First-principles data

crystal; space group; case; functional; remark; result
α-cristobalite SiO2(101) with 4.9 single silanols per nm²; -; "band of the antisymmetric N-C stretch of CH3 bonded to N (mixed with the rock of CH3 bonded to N; skeletal bend at Si bonded to two C, N and O; one mode per cell) at the reacting site after the step O-H* + SiMe2(NMe2)2 → O-SiMe2(NMe2)* + HNMe2, 1.6 nm² cell"; r2SCAN+rVV10; "not checked against measurements; the product may have lower forms"; infrared intensity I_⊥ (per cell, field perpendicular to the surface plane) 1.8 km/mol
gas-phase electron–WF3(NH2) collision process yielding the WF2(NH2)⁺ fragment ion, a neutral F atom and 2 free electrons; -; -; PBE0-D3(BJ)//ωB97X-D3(BJ); "not checked against measurements; a ground state's spin is unsure"; minimum energy thermochemically required for the reaction at 0 K 12.70 eV
one W atom adsorbed on 2% biaxially tensile-strained free-standing pristine monolayer 1H-MoS2; -; -; rev-vdW-DF2 on r2SCAN+rVV10 geometries; not checked against measurements; cross-layer diffusion barrier starting at the landing site 1.87 eV
gas-phase dissociation SiH2=NH⁻ → SiH2N + H⁻; -; parent molecule: silanimine; ωB97M-V//ωB97X-D3(BJ); not checked against measurements; reaction energy for dissociation at 0 K 4.24 eV
rutile TiO2 with 2 Al for Ti and 1 O vacancy in 16 formula units; -; lowest arrangement found, (001) film at -2% biaxial strain, space group Cm, the ideal rutile cell's axes a ≤ b; GGA-PBEsol; "not checked against measurements; the rutile cell can't hold a distortion that may lower it; functionals disagree on whether it's polar; the cell is polar, so this may be a frozen ferroelectric's response; undoped rutile TiO2 comes out much too soft; includes local shifts around the defects"; ionic polarization calculated from formal charges 7.6 μC/cm²
Cu; Fm-3m; randomly placed P atoms on Cu sites, 5.8 per 100 lattice sites; GGA-PBEsol; -; "typical spacing from one phosphorus atom to the closest other phosphorus atom 3.40 Å; typical distance d(P–Cu) to the closest Cu atom 2.42 Å; typical spacing from one copper atom to the closest other copper atom 2.50 Å"
the Si adatom on Ni-terminated δ-Ni2Si(100); -; ideal cut, lowest-energy termination; RPBE + transition-state theory with r2SCAN vibrations; the same calculation in r2SCAN missed its lab check on pure metals' adatoms; "log10 D_defect (cm²/s) at 300 °C, ⊥ [010] -7.7; log10 surface mass diffusivity δD [cm³/s], stoichiometric crystal, across [010], 100 °C -26.2; log10 surface mass diffusivity δD [cm³/s], stoichiometric crystal, across [010], 300 °C -20.3; log10 surface mass diffusivity δD [cm³/s], stoichiometric crystal, across [010], 400 °C -18.7"
O-deficient, Ga-doped monoclinic ZrO2 (P21/c), 12.5% of cation sites holding Ga and 3.12% of O sites empty for charge neutrality; -; fully relaxed Zr28Ga4O62 supercell, one special quasi-random structure; r2SCAN meta-GGA; not checked against measurements; calculated energy band gap (counting any defect levels) 4.10 eV
monoclinic indium gallium zinc oxide (InGaZnO4); P2/m; Va_{Ga}–Si_{Ga}, Ga and Zn ordered in rows, charge -1, spin 1/2, about C1 symmetry, nucleus: Zn with 4 O at 1.91 to 2.01 Å, 2.27 Å from the atom with the most spin; r2SCAN on HSE06 geometries; "this charge is never the stable one; the isotropic part lacks core polarization"; "a_iso(⁶⁷Zn) -35.1 MHz; ⁶⁷Zn anisotropic hyperfine constant b (A∥ = a + 2b) 5.94 MHz"
a-HfO2 with an OH site density of 6.7 sites/nm²; -; "tricarbonyl(trimethylenemethane)ruthenium adsorbed on a full inhibitor layer of (dimethylamino)trimethylsilane (bound by SiMe3(NMe2) + H* → SiC3H9* + C2H7N; 2.5 per nm²), cell footprint 1.19 nm²"; ωB97M-V//r2SCAN+rVV10; "not checked against measurements; one patch of a glass that a learned potential made"; non-dissociative adsorption energy (negative if bound) -0.82 eV
bare W(110); -; "reaction Mo(NMe2)4 → C8H23MoN4* + H* (by C-H scission; Mo(NMe2)4 = tetrakis(dimethylamido)molybdenum), 1.13 nm² cell, gas at 10 Pa"; transition-state theory on rev-vdW-DF2//r2SCAN+rVV10; "this method missed its lab check on sticking probabilities; a lower, reacted state exists; other bonds change too; the adsorbed molecule has a nearly broken bond; with estimated vibrations"; "log10 of the net rate per site in s⁻¹ at 150 °C, ignoring competing reactions 4.2; log10 of the net rate per site in s⁻¹ at 250 °C, ignoring competing reactions 4.1; log10 of the net rate per site in s⁻¹ at 350 °C, ignoring competing reactions 4.1; log10 of the net rate per site in s⁻¹ at 450 °C, ignoring competing reactions 4.1"
elementary step Co(CH3N(CH2)CH2CH2N(CH3)CH3)(ads) → Co(ads) + CH3N(CH2)CH2CH2N(CH3)CH3(ads) on the mixed Co/Si-terminated CoSi(100) surface; -; -; optB88-vdW//rev-vdW-DF2; "the same calculation in rev-vdW-DF2 missed its lab check; DFT didn't follow the whole path"; activation energy from the adsorbed reactant 2.07 eV
bare TiN(100) against amorphous SiO2 terminated by 4.1 OH per nm²; -; "initial uptake of tetrakis(dimethylamido)molybdenum after the inhibitor butanethiol (100 Pa; a full layer wherever it stays), precursor partial pressure 10 Pa"; transition-state theory on rev-vdW-DF2//r2SCAN+rVV10 (no better than guessing on published processes); "this method missed its lab check on sticking probabilities; first steps on ideal surfaces, not a film's selectivity; one patch of a glass that a learned potential made; the slab has a lower form; this approach missed its lab check on selectivity; uptake on SiO2 may be too high; uptake on TiN(100) may be too low"; "lg of the uptake rate on TiN(100) relative to that on SiO2, at 150 °C -82.3; lg of the uptake rate on TiN(100) relative to that on SiO2, at 250 °C -68.6; lg of the uptake rate on TiN(100) relative to that on SiO2, at 350 °C -59.3"
β-Ga2O3; -; Si_{Ga} center, 1 × 10²⁰ defects per cm³ on tetrahedral gallium sites, each of charge +1, excluding scattering by free electrons and holes, mean over crystal directions; HSE06 (partly with r2SCAN force constants) + T-matrix and Boltzmann transport; "the same calculation in r2SCAN missed its lab check on dopants that give free carriers; the defect's scattering is probably a little low"; "k_L (T = 300 K, boundary scattering length 20 nm) 5.10 W/mK; k_L (T = 300 K, boundary scattering length 100 nm) 7.97 W/mK; k_L (T = 300 K, boundary scattering length 1000 nm) 12.0 W/mK"
the gas-phase ion-pair formation e⁻ + BBr3(SMe2) → BBr2(SMe2)⁺ + Br⁻ + e⁻; -; -; ωB97M-V//ωB97X-D3(BJ); not checked against measurements; minimum energy thermochemically required for the reaction at 0 K 6.29 eV
organosilicate glass (SiCOH) with two methyl groups to three Si (modelled as Si27C18O45H54); -; one CO molecule, at one cell's bottleneck, centred 1.86 Å from the nearest atom of the undisturbed glass, closest contact C to H 2.44 Å; rev-vdW-DF2 on r2SCAN+rVV10 geometries; "not checked against measurements; the glass is a bond-switching model"; "percolation barrier for permeation through the glass, measured from the free gas 0.24 eV; energy barrier for diffusion along the easiest path through the glass (highest point minus lowest-energy site) 0.46 eV"
an isolated pair of neutral He and Au atoms; -; lowest electronic state found, relative to the separate atoms; scalar-relativistic LDA; not checked against measurements; "interatomic potential at 2.4 Å 0.018 eV; interatomic potential at 2.6 Å -0.012 eV; interatomic potential at 2.8 Å -0.024 eV"
gas-phase reaction HN(CH3)2 + cyclo[NHSiH2NHSiH2] → CH3N(CH3)SiH2NHSiH2NH2; -; "second reactant: a molecular model of a silazane ring of two Si; surface modeled: silicon nitride"; ωB97X-D3(BJ); -; "H···N distance for the cleaved bond in the product 4.19 Å; Mayer bond order between the formerly bonded H and N atoms in the product 0.00; product H-N bond length (bond formed by the reaction) 1.01 Å; H-N Mayer BO (bond formed, product) 0.95; product Si-N bond length (bond formed by the reaction) 1.71 Å; Si-N Mayer BO (bond formed, product) 1.16"
Si0.5Ge0.5(100)-(2×1), with one Cl on each dimer atom; -; "etch step (*Ge)(*Si)SiCl2 → the surface without it + SiCl2(g) (SiCl2 leaving; once the site has reacted with 1 Cl2), 1.22 nm² cell"; HSE06-D3(BJ)//r2SCAN+rVV10; "r2SCAN+rVV10 missed its lab check on barriers; a lower path may exist; includes the strain of a crowded layer; no saddle was found; one random arrangement of the alloy"; "activation energy barrier 2.13 eV; effective barrier including desorption, defined as the largest rise from any state to a later state 2.13 eV"
orthorhombic Si2N2O; Cmc21; Va_{O}–Va_{O}, charge -1, spin 1/2, about Cs symmetry, nucleus: N with 3 Si at 1.72 to 1.83 Å, 1.83 Å from the atom with the most spin, mean of 2 alike; HSE06 hybrid DFT; -; "smallest-magnitude principal value of the ¹⁴N hyperfine tensor 15.2 MHz; ¹⁴N HFC principal value A_ii (second largest in magnitude) 15.4 MHz; ¹⁴N hyperfine A-tensor eigenvalue with the largest absolute value 17.8 MHz; core spin-polarisation contribution to the ¹⁴N Fermi contact term -0.50 MHz"
monoclinic As2Se3; P21/c; interstitial Na; DD-RSH-CAM; "the carriers may be the host's own; a lower state may be missing; a further charge may be stable; this method missed its lab check"; sole stable charge state 1 e
clean Ge(100)-p(2×2) with buckled dimers; -; "Hf atom (in C6H18HfN3; bonded to 3 N, and to 2 Ge of the surface) of the adsorbed product of the step Hf(NMe2)4 → Hf(NMe2)3* + NMe2*, surface coverage 0.78 nm⁻²"; HSE06 ΔSCF on r2SCAN+rVV10 geometries; "not checked against measurements; the product may have lower forms; less sure, as electrons probably drifted into a level that the hole pulls down; less sure for a transition metal in a compound"; Hf 4f7/2 core-level binding energy shift relative to hafnium bonded to 4 nitrogen atoms in gas-phase tetrakis(dimethylamido)hafnium 0.45 eV
Ta2O5 with an amorphous structure; -; reaction Ta-O + HF → Ta-F + H-O of one molecule with one Ta-O bond, pre-reaction complex at a representative 1.84 Å Ta–O bond, attacked Ta coordinated by 6 O, leaving O by 2 Ta at 145° to that bond; r2SCAN+rVV10; a learned potential made the glass; "d(Ta–O) between the attacked and leaving atoms 1.87 Å; separation between the Ta under attack and the incoming molecule's F 3.62 Å; separation between the incoming molecule's F and the transferred H 0.95 Å; distance between the leaving O and the transferred H 1.69 Å"
an isolated pair of neutral B and Y atoms; -; lowest electronic state found, relative to the separate atoms; scalar-relativistic PBE0; not checked against measurements; "interatomic potential at 0.125 Å 9164.5 eV; interatomic potential at 0.15 Å 6614.1 eV; interatomic potential at 0.2 Å 3837.7 eV; interatomic potential at 0.25 Å 2485.5 eV; interatomic potential at 0.3 Å 1702.9 eV; interatomic potential at 0.35 Å 1183.5 eV"
Cl solutes at the symmetric Σ11 (113)[1-10] tilt boundary in fcc Rh; -; on Rh sites, solute coverage 8.35 atoms/nm²; r2SCAN meta-GGA; -; "d_min(Cl-Rh) 2.32 Å; min. Cl-Cl interatomic distance, d_min 2.69 Å; net Bader charge of the Cl solute atom -0.41 e; additional expansion perpendicular to the boundary plane vs. the clean boundary 0.25 Å"
F at an interstitial site in a-In2O3; -; site of a threefold-coordinated fluoride anion at charge -1, F–In distances of 2.20, 2.23 and 2.25 Å, Fermi energy at the conduction band edge, with respect to ½F2; r2SCAN meta-GGA; "a learned potential made the glass; not checked against measurements; one site in one model"; defect formation energy, q = -1 -2.94 eV
amorphous InZnO_x (In/Zn = 1/2); -; "In atom (neighbours O at 2.14, 2.17, 2.25, 2.27 and 2.64 Å; nearest metal Zn at 2.84 Å; 1.81 Å from the defect) with the most spin in its sphere at an O vacancy (charge +1; the missing O was bonded to 2 In and 1 Zn; nearest metals Zn at 1.7 Å, In at 1.8 Å, In at 2.3 Å, In at 3.3 Å and Zn at 3.6 Å)"; HSE06 on r2SCAN geometries; "a learned potential made the glass; this form is never the stable one in HSE06"; "s-orbital spin population in the atom's PAW sphere 0.088 electrons; on-site p spin magnetisation within the PAW radius 0.067 electrons; spin-up minus spin-down d occupation in the atom's PAW sphere 0.010 electrons"
F⁻-mediated splitting of Si(OH)2F-OSi(OH)3 (SiO2 model cluster) at its Si–O bond under aqueous conditions; -; 3 additional explicit water molecules, 1 M etchant, associative mechanism; r2SCAN-D4/SMD//B3LYP-D4; "this method missed its lab check; the change with temperature is unreliable"; decadic logarithm of the Eyring–Polanyi rate per bond in s⁻¹ at 80 °C with etchant at 1 mol dm⁻³ 3.9
otherwise H-covered Si(001)-2×1 with rebonded SB steps; -; reaction P(SiH3)3(g) → P(SiH3)2* + SiH3* (dissociative adsorption) at two neighbouring rebonded atoms at a step's foot (bare Si and bare Si), 4.73 nm² cell; transition-state theory on r2SCAN+rVV10; this method missed its lab check on barriers; "log10[k(400 °C)/s⁻¹], starting from the adsorbed state 12.0; log10[k(600 °C)/s⁻¹], starting from the adsorbed state 12.1; log10[k(800 °C)/s⁻¹], starting from the adsorbed state 12.2; log10[k(1000 °C)/s⁻¹], starting from the adsorbed state 12.2"
orthorhombic intermetallic SrSn; Cmcm; r²SCAN meta-GGA geometry, axes labelled b, a, c from longest to shortest; HSE06 hybrid DFT; -; Sharvin conductance per unit area through the (111) plane 0.201 ×10¹⁵ S/m²
uncovered (0001) face of ruthenium; -; "surface Ru atom (bonded to 9 Ru, and to F of the adsorbate; level with the adsorbate-free surface's top heavy atom) beside intact adsorbed CH3F, surface coverage 0.99 nm⁻²"; RPBE ΔSCF on r2SCAN+rVV10 geometries; its lab check passed, but had no case like this; "Ru 3d5/2 XPS peak position on a Fermi-referenced binding-energy scale calibrated with one measured line 279.73 eV; ruthenium 3d5/2 core-electron binding energy shift (ΔCEBE) from the same level in the substrate -0.27 eV"
fluorinated wurtzite ZnO(10-10) with 11.9 F/nm²; -; reaction Zn(CF3COO)* + F* → Zn vacancy + ZnF(CF3COO)(g) at a top Zn atom (originally bonded to 4 F and 1 O), simulation cell with a 1.34 nm² cross-section parallel to the surface; ωB97M-V//r2SCAN+rVV10; "not checked against measurements; the surface is metastable, as it has a lower form"; E_des of the etch product 2.84 eV